Simulation summary

compound  space group  theory  result
AcAmN₂  R3̄m  r²SCAN  mean Bader charge (Ac) 1.82 e; mean Bader charge (Am) 1.70 e; mean Bader charge (N) -1.76 e
VPtGe  P2₁/m  r²SCAN  mean Bader charge (V) 0.90 e; mean Bader charge (Pt) -1.00 e; mean Bader charge (Ge) 0.09 e
Ba₃SnS₅  I4/mcm  r2SCAN+rVV10  mean Bader charge (Ba) 1.50 e; mean Bader charge (Sn) 1.60 e; mean Bader charge (S) -1.22 e
Ti₂ZnAl  P4/mmm  r²SCAN  mean Bader charge (Ti) 0.91 e; mean Bader charge (Zn) -1.01 e; mean Bader charge (Al) -0.82 e
BaZnGa  C2/m  r²SCAN  mean Bader charge (Ba) 1.15 e; mean Bader charge (Zn) -0.49 e; mean Bader charge (Ga) -0.66 e
tetragonal LiInO₂  -  r²SCAN  mean Bader charge (Li) 0.91 e; mean Bader charge (In) 1.93 e; mean Bader charge (O) -1.42 e
Ac₃PtO₆  P2/m  r²SCAN  mean Bader charge (Pt) 1.04 e; mean Bader charge (Ac) 2.25 e; mean Bader charge (O) -1.30 e
NaLi₄AuO₄  C2/m  r²SCAN  mean Bader charge (Na) 0.85 e; mean Bader charge (Li) 0.88 e; mean Bader charge (Au) 0.96 e; mean Bader charge (O) -1.34 e
Mn₂GaC MAX phase  -  r²SCAN  mean Bader charge (Mn) 0.83 e; mean Bader charge (Ga) -0.29 e; mean Bader charge (C) -1.36 e
La₂CuS₄  P2₁/m  r²SCAN  mean Bader charge (La) 1.92 e; mean Bader charge (Cu) 0.48 e; mean Bader charge (S) -1.08 e
IrAg2Zn8  Immm  r²SCAN  mean Bader charge (Ir) -1.13 e; mean Bader charge (Ag) -0.46 e; mean Bader charge (Zn) 0.26 e
PrAu₃Al₇  R3̄c  r²SCAN  mean Bader charge (Pr) 1.51 e; mean Bader charge (Au) -3.49 e; mean Bader charge (Al) 1.28 e
C₁₂H₉BrCl₂N₂O₄  P1̄  r2SCAN+rVV10  mean Bader charge (C) 0.55 e; mean Bader charge (H) 0.13 e; mean Bader charge (O) -1.19 e; mean Bader charge (N) -1.33 e; mean Bader charge (Br) 0.01 e; mean Bader charge (Cl) -0.19 e
Zr₄ZnGeC₂  P6̄m2  r²SCAN  mean Bader charge (Zr) 1.65 e; mean Bader charge (Zn) -1.07 e; mean Bader charge (Ge) -1.16 e; mean Bader charge (C) -2.19 e
HgCN₂  P2₁/c  r2SCAN+rVV10  mean Bader charge (Hg) 1.00 e; mean Bader charge (C) 1.73 e; mean Bader charge (N) -1.37 e
La₃Pd₂Ga₉  Immm  r²SCAN  mean Bader charge (La) 1.41 e; mean Bader charge (Pd) -0.79 e; mean Bader charge (Ga) -0.30 e
LiBiP₂O₇  P2₁  r²SCAN  mean Bader charge (Li) 0.91 e; mean Bader charge (Bi) 2.15 e; mean Bader charge (P) 3.87 e; mean Bader charge (O) -1.54 e
Na₃Sc₂MoO₆  C2/m  r2SCAN+U  mean Bader charge (Na) 0.86 e; mean Bader charge (Sc) 2.05 e; mean Bader charge (Mo) 1.85 e; mean Bader charge (O) -1.42 e
Ba₂Ca₇  P6̄2m  r²SCAN  mean Bader charge (Ba) 0.28 e; mean Bader charge (Ca) -0.08 e
MgAu2Al  P4/mmm  r²SCAN  mean Bader charge (Mg) 1.64 e; mean Bader charge (Au) -1.65 e; mean Bader charge (Al) 1.65 e
Sc3Pt4Sn4  Immm  r²SCAN  mean Bader charge (Sc) 1.59 e; mean Bader charge (Pt) -1.20 e; mean Bader charge (Sn) 0.00 e
NaLiCaCl₄  Imma  r2SCAN+rVV10  mean Bader charge (Na) 0.88 e; mean Bader charge (Li) 0.91 e; mean Bader charge (Ca) 1.59 e; mean Bader charge (Cl) -0.84 e
Na₄Li₂SnO₅  I4mm  r²SCAN  mean Bader charge (Na) 0.84 e; mean Bader charge (Li) 0.89 e; mean Bader charge (Sn) 2.33 e; mean Bader charge (O) -1.49 e
La2ZrTiIr2  Ibam  r²SCAN  mean Bader charge (La) 1.18 e; mean Bader charge (Zr) 1.38 e; mean Bader charge (Ti) 1.34 e; mean Bader charge (Ir) -2.54 e